## monoclinic Hf1 S2 Te4 Zr2 (space group Cm, no. 8)
optB88-vdW results
remark: doubtful: it includes the strain energy of another functional's geometry
E$_{form}$: -1.27 eV per atom

## orthorhombic Al5 Co1 Cu2 Ru1 (space group Imm2, no. 44), (010) facet, d$_{slab}$ = 12.3 Å
DFT-PBEsol results
surface energy: 1.33 J/m²

## tetragonal Ni2 Ru1 W1 (space group I4/mmm, no. 139)
DFT-r2SCAN results
E$_{form}$: 0.02 eV per atom

## Au3GaSn (space group P21/m), (010) surface, 6.3 Å film
DFT-HSE06 results
remark: doubtful
average DOS within approximately ±0.2 eV of the Fermi level: 0.293 states/eV per atom

## orthorhombic Cu2GeSe3 (space group Imm2), Cd substituting for Ge, 1 in 5
DFT-PBEsol results
remark: doubtful: it relaxed to a cell whose proportions differ from the given one's by over 8%
substitutional energy: -0.32 eV

## orthorhombic S1 Se3 W2 (space group Pmm2, no. 25), antimony-for-selenium substitution ($\mathrm{Sb_{Se}}$) (site 1 of 3), 1-in-12 replacement
SevenNet-l3i5+D3(BJ) (machine-learned potential) results
substitutional energy: 1.50 eV

## Al1 Cu8, (100) film, film thickness ~8 Å, {110}-oriented with respect to the parent cubic axes, Ni in place of the outermost Cu
DFT-HSE06 results
work function: 4.41 eV

## rhombohedral Al1 In3 N7 Sc3 (space group R3m, no. 160), neutral antisite scandium on the indium sublattice ($\mathrm{Sc_{In}}$) (site 2 of 3), 42-site supercell
DFT-r2SCAN results
calculated maximum gap around the Fermi energy: 1.494 eV
calculated HOMO-LUMO gap: 1.494 eV

## hexagonal Pd1 Si1 Ti1 (space group P$\bar{6}$2m, no. 189), (10$\bar{1}$0) facet, d$_{slab}$ = 14.7 Å
MS-B86bl results
calculated energy band gap: 0.00 eV

## tetragonal Ba2 Mo1 O4 (space group I4/mmm, no. 139)
DFT-PBEsol results
volume per atom: 15.1 Å³/atom

## Ir4RhAl5 (space group P4/mmm), (110) surface, 6.3 Å film
DFT-PBEsol results
surface energy: 2.21 J/m²

## orthorhombic Au1 Hf1 N1 Ti1 (space group Cmcm, no. 63), (001) facet, d$_{slab}$ = 8.6 Å
rev-vdW-DF2 results
work function: 4.16 eV